First-principles data

Formula & Space group & System & Method & Average DOS within approximately ±0.4 eV of the Fermi level [states/eV per atom] \\
\hline
C40 vanadium disilicide & - & point defect Ge_Si, x_Ge = 5.56% & TPSS & 0.461 \\
TaW3Se8 & Pmm2 & - & rev-vdW-DF2 & 0.262 \\
TiPt3SSe7 & Pm & neutral Ti-on-Se antisite (site 7 of 7), 24-atom cell & PBE & 0.293 \\
Ir₂NiPtSi₄ & Pm, No. 6 & point defect Sb_Si (site 2 of 4), 1 out of 16 & vdW-DF2 & 0.266 \\